Calculated properties

According to r2SCAN, quasi-harmonic to first order, Mg5Ni3O8 [I4/mmm] has an α$_V$/3 at 300 K (r2SCAN) of 10.2 ppm/°C, an average linear thermal expansion coefficient from 300 to 1000 K calculated with r2SCAN of 12.2 ppm/°C, a r2SCAN Grüneisen parameter γ at 300 K of 1.59 and a r2SCAN thermal pressure coefficient at 300 K of 5.47 MPa/K.